First-principles data

At the PBEsol level, the band of the skeletal bend at CH bonded to two C and N (mixed with the skeletal bend at N bonded to two C and Ru; rock of CH3 bonded to C; the 3rd highest in wavenumber of 3 such; one mode per cell) at the reacting site after the step SiH3(NiPr2) → SiH3* + NiPr2* on bare Ru(0001) (1.0 nm² cell) (remark: such values missed their lab check in r2SCAN+rVV10; the product may have lower forms) shows a harmonic frequency of 300 cm⁻¹.
At the PBEsol level, the band of the bend of OH bonded to Hf and Si (mixed with the Si-O stretch of O bonded to Hf and Si; one mode per cell) at the reacting site before the step O-HfCl(OH)2* + H2O → O-Hf(OH)3* + HCl (earlier: HfCl4 binds at O-H and loses Cl as HCl, then H2O replaces the grafted group's Cl with OH, releasing HCl (twice)) on α-cristobalite SiO2(101) with 4.9 single silanols per nm² (1.6 nm² cell) (remark: such values missed their lab check in r2SCAN+rVV10) shows a harmonic frequency of 961 cm⁻¹.
According to PBEsol at r2SCAN's lattice, P on N's site next to interstitial Ga in wurtzite GaN in P63mc (charge +1, C1 symmetry, local vibrational mode: the 2nd highest of 4 found about its light atoms, in a phonon gap) (remark: its lab check passed, but had no case like this) has a harmonic vibrational frequency of 410 cm⁻¹.
At the r2SCAN+rVV10 level, the band of the Si-H stretch of SiH bonded to three C (the higher in wavenumber of 2 such; 2 modes per cell) beside the reacting site before the step SiH4(g) → SiH3* + H* (at two bonded surface atoms (bare Si and bare C)) on otherwise H-terminated 4H-SiC(11$\bar{2}$0) (1.1 nm² per periodic cell) shows an ω$_{harm}$ (intensity-weighted mean) of 2197 cm⁻¹, a Morse estimate of the anharmonic vibrational wave number of 2119 cm⁻¹ and a harmonic wavenumber ν̃ of the deuterated analogue (D instead of H) of 1580 cm⁻¹.
At the PBEsol level, Cl on S's site next to N on S's site in 2H-MoS2 in P63/mmc (2H polytype, at the measured lattice, charge -1, Cs symmetry, local vibrational mode: the highest of 4) shows a harmonic vibrational frequency of 596 cm⁻¹.
According to RPBE at r2SCAN's lattice, a H interstitial defect paired with N at the As position (H$_\text{i}$–N$_\text{As}$) in gallium arsenide (charge 0, C3v symmetry, local vibrational mode: the 3rd highest of 4, 2-fold degenerate) has a harmonic mode frequency ω (64-site supercell, Brillouin zone sampled at one point) of 444 cm⁻¹.
According to r2SCAN+rVV10, the band of the Si-Cl stretch of Cl bonded to Si (one mode per cell) at the reacting site before the step HfCl3* → HfCl2* + Cl* (earlier: HfCl4 dissociates at its bond to Cl) on clean p(2×2)-reconstructed Si(100) surface with asymmetric dimers (1.2 nm² per periodic cell) has a harmonic frequency of 528 cm⁻¹.
At the RPBE level, P at the Se position paired with Nb at the W position (P$_\text{Se}$–Nb$_\text{W}$) in 2H-tungsten diselenide (2H polytype, at the measured lattice, charge 0, Cs symmetry, local vibrational mode: the highest of 3) shows a harmonic vibrational frequency of 367 cm⁻¹.
According to HSE06 at r2SCAN's lattice, Li at the Al position paired with C at the N position (Li$_\text{Al}$–C$_\text{N}$) in aluminum nitride (charge -2, C3v symmetry, local vibrational mode: the only one, mostly of atoms other than the defect's C and Li, in a phonon gap) (remark: its lab check passed, but had no case like this) has a harmonic vibrational frequency of 593 cm⁻¹.
At the rev-vdW-DF2 level, the band of the antisymmetric Si-N stretch of NH bonded to two Si (mixed with the bend of OH bonded to Si; one mode per cell) at the reacting site after the step O-H* + HfCl4 → O-HfCl3* + HCl on β-phase Si$_3$N$_4$ (0001) surface with areal densities of 6.0 OH/nm² and 6.0 NH/nm² (1.5 nm² per periodic cell) (remark: such values missed their lab check in r2SCAN+rVV10; the product may have lower forms) shows a harmonic frequency of 937 cm⁻¹.
According to PBEsol, the band of the O-H stretch of hydrogen-bonded OH bonded to two Hf (one mode per cell) at the reacting site before the step O-H* + Ru(EtCp)(dmpd) → O-Ru(EtCp)* + Hdmpd (dmpd = 2,4-dimethylpentadienyl) on hydroxylated monoclinic HfO2(-111), with 2.3 terminal OH and 2.3 bridging OH per nm² (1.3 nm² cell) (remark: such values missed their lab check in r2SCAN+rVV10) has a harmonic frequency of 2688 cm⁻¹.
At the r2SCAN level, Si at the Al position paired with C at the As position (Si$_\text{Al}$–C$_\text{As}$) in aluminum arsenide (charge 0, C3v symmetry, local vibrational mode: the highest of 5 found about its light atoms, mainly a stretch of Si-C) (remark: further local modes may be missing) shows a harmonic vibrational frequency of 645 cm⁻¹, a harmonic mode frequency ω (64-site supercell, Brillouin zone sampled at one point) of 634 cm⁻¹, a harmonic frequency with the defect's ²⁸Si replaced by ³⁰Si of 642 cm⁻¹ and a harmonic LVM frequency (defect carbon as ¹³C instead of ¹²C) of 625 cm⁻¹.
At the r2SCAN+rVV10 level, the band of the bend of NH bonded to three Ta (the highest in wavenumber of 3 such; 3 modes per cell) on θ-TaN(0001), with a full layer of NH in the places of the next N (0.9 nm² per periodic cell) (remark: such values missed their lab check in r2SCAN+rVV10; an idealized termination) shows an ω$_{harm}$ (intensity-weighted mean) of 777 cm⁻¹ and a harmonic wavenumber ν̃ of the deuterated analogue (D instead of H) of 641 cm⁻¹.
At the r2SCAN level, Si at the Y position paired with Ge at the Y position (Si$_\text{Y}$–Ge$_\text{Y}$) in C-type yttrium oxide (charge +2, C1 symmetry, local vibrational mode: the 3rd highest of 4 found about its light atoms) (remark: its lab check passed, but had no case like this) shows a harmonic vibrational frequency of 763 cm⁻¹, a harmonic frequency with the defect's ²⁸Si replaced by ³⁰Si of 752 cm⁻¹ and a harmonic frequency ω with an O atom 1.69 Å away from the defect's Si labeled as ¹⁸O instead of ¹⁶O of 747 cm⁻¹.
At the r2SCAN level, W at the In position paired with N at the O position (W$_\text{In}$–N$_\text{O}$) in cubic indium oxide (charge +2, C1 symmetry, local vibrational mode: the 5th highest of 6, in a phonon gap) (remark: its lab check passed, but had no case like this) shows a harmonic vibrational frequency of 276 cm⁻¹ and a harmonic frequency ω with nitrogen-15 substituted for the defect's nitrogen-14 atom of 274 cm⁻¹.
According to r2SCAN+rVV10, the band of the up-and-down vibration of H bonded to three Ir (one mode per cell) at the reacting site after the step Me* → CH2* + H* (earlier: Me is adsorbed alone) on bare Ir(111) (1.0 nm² cell) (remark: such values missed their lab check in r2SCAN+rVV10; other bonds also changed, which the equation doesn't show; the product may have lower forms) has a harmonic frequency of 1214 cm⁻¹ and a harmonic wavenumber ν̃ of the deuterated analogue (D instead of H) of 860 cm⁻¹.